Computed values

In2(CN2)3 (R-3c), element: N by r2SCAN => average N 1s screening shift 1.66 eV